Simulation summary

gaseous Mo(O)MeCl⁺ (cation of: chloro(methyl)oxomolybdenum) was studied in ωB97M-V//ωB97X-D3(BJ), where its ground-state spin multiplicity equals 2.
gaseous IrOF4⁺ (cation of: tetrafluorooxoiridium) was studied in ωB97M-V//ωB97X-D3(BJ), where its ground-state spin multiplicity equals 1.
gaseous W(OH)3 (name: trihydroxotungsten) was studied in ωB97M-V//ωB97X-D3(BJ) (remark: a ground state's spin is unsure), where its ground-state spin multiplicity equals 4.
Within ωB97M-V//PBE0-D3(BJ), gaseous Cr(CO)6 is found to have a ground-state spin multiplicity of 1.
gaseous TaCl3⁻ (anion of: tantalum trichloride) was studied in ωB97M-V//ωB97X-D3(BJ) (remark: a ground state's spin is unsure), where its ground-state spin multiplicity equals 4.
Within ωB97M-V//ωB97X-D3(BJ), gaseous MnCl3⁺ (rearranged, cation of: manganese trichloride) is found to have a ground-state spin multiplicity of 6.
Within ωB97M-V//ωB97X-D3(BJ), gaseous Ir(OMe)3⁻ (anion of: trimethoxoiridium) is found to have a ground-state spin multiplicity of 2.
gaseous Ru(CO)(NH3) (name: ammine(carbonyl)ruthenium) was studied in ωB97M-V//ωB97X-D3(BJ), where its ground-state spin multiplicity equals 3.
gaseous Si(O)Me⁺ (cation of: methyloxosilicon) was studied in ωB97M-V//ωB97X-D3(BJ), where its ground-state spin multiplicity equals 1.
Within ωB97M-V//ωB97X-D3(BJ), gaseous Hf(NEt2)3⁻ (anion of: tris(diethylamido)hafnium) (remark: more diffuse functions might bind the anion more) is found to have a ground-state spin multiplicity of 1.
Within ωB97M-V//ωB97X-D3(BJ), gaseous MoClBr⁺ (cation of: bromochloromolybdenum) is found to have a ground-state spin multiplicity of 4.
gaseous HfBr2 (name: hafnium dibromide) was studied in ωB97M-V//ωB97X-D3(BJ) (remark: spin-contaminated), where its ground-state spin multiplicity equals 1.
Within ωB97M-V//ωB97X-D3(BJ), gaseous CCl3O⁺ (in loosely held pieces, cation of: trichloromethoxy radical) is found to have a ground-state spin multiplicity of 1.
Within ωB97M-V//ωB97X-D3(BJ), gaseous RuFCl2⁻ (anion of: dichlorofluororuthenium) is found to have a ground-state spin multiplicity of 5.
Within ωB97M-V//ωB97X-D3(BJ), gaseous MoCl2(PMe3)2 (name: dichlorobis(trimethylphosphine)molybdenum) (remark: a ground state's spin is unsure) is found to have a ground-state spin multiplicity of 5.
Within ωB97M-V//ωB97X-D3(BJ), gaseous Mo(NtBu)2Me⁺ (cation of: bis(tert-butylimido)(methyl)molybdenum) is found to have a ground-state spin multiplicity of 1.